Simulation summary

With SevenNet-l3i5+D3(BJ) (machine-learned potential), we obtain for BCaNaO$_3$ (C2/c, No. 15) a G$_H$ of 27.92 GPa, a Hill-averaged Young's modulus of 73.62 GPa, an isotropic Poisson ratio (VRH) of 0.319, a longitudinal acoustic velocity (polycrystalline average) of 6.153 km s⁻¹, a speed of sound (shear waves, polycrystal) of 3.175 km s⁻¹ and a Debye temperature Θ$_D$ from the average sound velocity of 460.0 K.

With DFT-PBE, we obtain for ordered In$_{0.5}$Al$_{0.5}$As$_{0.5}$Sb$_{0.5}$ (Pmm2, No. 25) a G$_H$ of 26.53 GPa and a Hill-averaged Young's modulus of 67.29 GPa.

Measurements on PbZr0.5Ti0.5O3 (alloy) find a shear modulus of 30 GPa (ceramic, sample possibly porous). With MACE-MPA-0 (machine-learned potential), we obtain for Pb2ZrTiO6 (Pmm2) (remark: doubtful: it relaxed to a cell whose proportions differ from the given one's by over 8%) a G$_H$ of 24.02 GPa, a Hill-averaged Young's modulus of 64.01 GPa, an isotropic Poisson ratio (VRH) of 0.332, a longitudinal acoustic velocity (polycrystalline average) of 3.614 km s⁻¹, a speed of sound (shear waves, polycrystal) of 1.811 km s⁻¹ and a Debye temperature Θ$_D$ from the average sound velocity of 246.7 K.

With PET-OMat-S (machine-learned potential), we obtain for ClSbSr$_2$ (P3m1, No. 156) a G$_H$ of 7.23 GPa, a Hill-averaged Young's modulus of 19.62 GPa, an elastic tensor component C$_{11}$ of 38.10 GPa, an elastic tensor component C$_{12}$ of 15.21 GPa, an elastic tensor component C$_{13}$ of 15.08 GPa and an elastic tensor component C$_{33}$ of 37.80 GPa.

Calculations on B$_6$FeMg$_2$ (C2/m, No. 12) with MACE-MPA-0 (machine-learned potential) yield a G$_H$ of 118.9 GPa, a Hill-averaged Young's modulus of 294.6 GPa, an isotropic Poisson ratio (VRH) of 0.239, a longitudinal acoustic velocity (polycrystalline average) of 9.888 km s⁻¹, a speed of sound (shear waves, polycrystal) of 5.792 km s⁻¹ and a Debye temperature Θ$_D$ from the average sound velocity of 925.6 K.

Calculations on Cu2GaAlO4 (P-3m1) with SevenNet-l3i5 (machine-learned potential) yield a G$_H$ of 64.07 GPa, a Hill-averaged Young's modulus of 170.1 GPa, an elastic tensor component C$_{11}$ of 239.1 GPa, an elastic tensor component C$_{12}$ of 80.39 GPa, an elastic tensor component C$_{13}$ of 106.0 GPa and an elastic tensor component C$_{33}$ of 508.6 GPa.

Calculations on Lu4Y2O9 (R3) with MACE-MPA-0 (machine-learned potential) yield a G$_H$ of 52.25 GPa, a Hill-averaged Young's modulus of 141.2 GPa, an elastic tensor component C$_{11}$ of 269.9 GPa, an elastic tensor component C$_{12}$ of 150.2 GPa, an elastic tensor component C$_{13}$ of 106.5 GPa and an elastic tensor component C$_{33}$ of 197.2 GPa.

With MACE-MPA-0 (machine-learned potential), we obtain for ordered Zr$_{0.25}$Hf$_{0.75}$O$_2$ (P2/m, No. 10) a G$_H$ of 98.16 GPa, a Hill-averaged Young's modulus of 254.0 GPa, an isotropic Poisson ratio (VRH) of 0.294, a longitudinal acoustic velocity (polycrystalline average) of 6.440 km s⁻¹, a speed of sound (shear waves, polycrystal) of 3.480 km s⁻¹ and a Debye temperature Θ$_D$ from the average sound velocity of 493.3 K.

When Se (amorphous) is measured, the Young's modulus is 10.21 GPa (derived from measured elastic constants). When Se (gray, P3121) is measured, the shear modulus is 6.46 GPa. With DFT-PBE, we obtain for Se (P3121) (remark: doubtful: it relaxed to a cell whose proportions differ from the given one's by over 8%) a G$_H$ of 11.65 GPa, a Hill-averaged Young's modulus of 28.89 GPa, an elastic tensor component C$_{11}$ of 21.15 GPa, an elastic tensor component C$_{12}$ of 7.21 GPa, an elastic tensor component C$_{13}$ of 18.78 GPa and an elastic tensor component C$_{33}$ of 77.34 GPa.

With PET-OMat-S (machine-learned potential), we obtain for FeGa$_2$Ge$_2$Mo (P$\bar{4}$m2, No. 115) a G$_H$ of 36.00 GPa, a Hill-averaged Young's modulus of 97.52 GPa, an elastic tensor component C$_{11}$ of 122.6 GPa, an elastic tensor component C$_{12}$ of 96.66 GPa, an elastic tensor component C$_{13}$ of 88.32 GPa and an elastic tensor component C$_{33}$ of 253.4 GPa.

With SevenNet-0 (machine-learned potential), we obtain for IrNb$_2$O$_8$Ru (Cmmm, No. 65) a G$_H$ of 58.95 GPa, a Hill-averaged Young's modulus of 161.7 GPa, an isotropic Poisson ratio (VRH) of 0.371, a longitudinal acoustic velocity (polycrystalline average) of 6.314 km s⁻¹, a speed of sound (shear waves, polycrystal) of 2.855 km s⁻¹ and a Debye temperature Θ$_D$ from the average sound velocity of 423.2 K.

With MACE-MPA-0 (machine-learned potential), we obtain for Ru$_2$Si$_2$SrTa (P4mm, No. 99) a G$_H$ of 33.81 GPa, a Hill-averaged Young's modulus of 87.65 GPa, an elastic tensor component C$_{11}$ of 168.5 GPa, an elastic tensor component C$_{12}$ of 65.29 GPa, an elastic tensor component C$_{13}$ of 58.89 GPa and an elastic tensor component C$_{33}$ of 58.65 GPa.

With SevenNet-0 (machine-learned potential), we obtain for CdO$_6$Sc$_2$Zn$_2$ (R3m, No. 160) a G$_H$ of 39.84 GPa, a Hill-averaged Young's modulus of 108.8 GPa, an elastic tensor component C$_{11}$ of 202.3 GPa, an elastic tensor component C$_{12}$ of 123.2 GPa, an elastic tensor component C$_{13}$ of 89.37 GPa and an elastic tensor component C$_{33}$ of 210.9 GPa.

With PET-MAD-S 1.6 (machine-learned potential), we obtain for N$_2$NbZr (P$\bar{3}$m1, No. 164) a G$_H$ of 103.0 GPa, a Hill-averaged Young's modulus of 268.5 GPa, an ω$_{max}$(Γ) of the simulation cell of 495.0 cm-1, a total energy with respect to the P3m1-ordered phase of 6.569 meV per atom, an isotropic Poisson ratio (VRH) of 0.304 and a longitudinal acoustic velocity (polycrystalline average) of 6.899 km s⁻¹.

With PET-OMat-S (machine-learned potential), we obtain for AlCuNi$_4$Se$_8$ (F$\bar{4}$3m, No. 216) a G$_H$ of 28.62 GPa, a Hill-averaged Young's modulus of 76.72 GPa, an elastic tensor component C$_{11}$ of 107.9 GPa, an elastic tensor component C$_{12}$ of 66.13 GPa and an elastic tensor component C$_{44}$ of 35.34 GPa.

Experimentally, CdS (hexagonal, P63mc) has a shear modulus of 15 GPa (polycrystal, 293 K) and a Young's modulus of 42 GPa (polycrystal, 293 K). Calculations on zinc-blende CdS with PET-OMAD-S+D3(BJ) (machine-learned potential) yield a G$_H$ of 15.34 GPa, a Hill-averaged Young's modulus of 42.66 GPa, an elastic tensor component C$_{11}$ of 75.60 GPa, an elastic tensor component C$_{12}$ of 59.41 GPa and an elastic tensor component C$_{44}$ of 23.50 GPa.

Calculations on BiCdPSn (R3m, No. 160) with PET-OMat-S (machine-learned potential) yield a G$_H$ of 11.25 GPa, a Hill-averaged Young's modulus of 30.25 GPa, an elastic tensor component C$_{11}$ of 70.84 GPa, an elastic tensor component C$_{12}$ of 27.91 GPa, an elastic tensor component C$_{13}$ of 15.57 GPa and an elastic tensor component C$_{33}$ of 43.68 GPa.

Calculations on PtMn2 (Immm) with PET-OMat-S (machine-learned potential) (remark: not the ground state) yield a G$_H$ of 61.33 GPa, a Hill-averaged Young's modulus of 165.2 GPa, an isotropic Poisson ratio (VRH) of 0.347, a longitudinal acoustic velocity (polycrystalline average) of 4.715 km s⁻¹, a speed of sound (shear waves, polycrystal) of 2.284 km s⁻¹ and a Debye temperature Θ$_D$ from the average sound velocity of 314.4 K.

Calculations on C$_2$SiTi (P3m1, No. 156) with PET-MAD-S 1.6 (machine-learned potential) yield a G$_H$ of 105.8 GPa, a Hill-averaged Young's modulus of 266.1 GPa, an elastic tensor component C$_{11}$ of 356.4 GPa, an elastic tensor component C$_{12}$ of 104.6 GPa, an elastic tensor component C$_{13}$ of 86.12 GPa and an elastic tensor component C$_{33}$ of 381.0 GPa.

With EAM (force field), we obtain for Al$_4$Co (R$\bar{3}$m, No. 166) (remark: doubtful: it relaxed to a cell whose proportions differ from the given one's by over 8%) a G$_H$ of 35.12 GPa, a Hill-averaged Young's modulus of 91.76 GPa, an elastic tensor component C$_{11}$ of 152.6 GPa, an elastic tensor component C$_{12}$ of 68.31 GPa, an elastic tensor component C$_{13}$ of 51.88 GPa and an elastic tensor component C$_{33}$ of 92.04 GPa.

With MACE-MPA-0 (machine-learned potential), we obtain for Au2AgSn (Amm2) a G$_H$ of 9.58 GPa, a Hill-averaged Young's modulus of 27.65 GPa, an isotropic Poisson ratio (VRH) of 0.442, a longitudinal acoustic velocity (polycrystalline average) of 2.658 km s⁻¹, a speed of sound (shear waves, polycrystal) of 0.855 km s⁻¹ and a Debye temperature Θ$_D$ from the average sound velocity of 107.4 K.

With DFT-PBEsol, we obtain for Cd$_2$HgS$_2$Te (P3m1, No. 156) a G$_H$ of 14.70 GPa, a Hill-averaged Young's modulus of 40.35 GPa, an elastic tensor component C$_{11}$ of 76.80 GPa, an elastic tensor component C$_{12}$ of 42.31 GPa, an elastic tensor component C$_{13}$ of 37.56 GPa and an elastic tensor component C$_{33}$ of 84.96 GPa.

With PET-OMat-S (machine-learned potential), we obtain for CHf$_2$N$_2$Zr (P$\bar{3}$m1, No. 164) a G$_H$ of 150.0 GPa, a Hill-averaged Young's modulus of 372.4 GPa, an elastic tensor component C$_{11}$ of 437.6 GPa, an elastic tensor component C$_{12}$ of 134.0 GPa, an elastic tensor component C$_{13}$ of 153.5 GPa and an elastic tensor component C$_{33}$ of 405.9 GPa.

Calculations on Hg3Se2Te (P63mc) with Stillinger-Weber (force field) yield a G$_H$ of 16.51 GPa, a Hill-averaged Young's modulus of 44.39 GPa, an elastic tensor component C$_{11}$ of 69.65 GPa, an elastic tensor component C$_{12}$ of 37.33 GPa, an elastic tensor component C$_{13}$ of 34.38 GPa and an elastic tensor component C$_{33}$ of 75.50 GPa.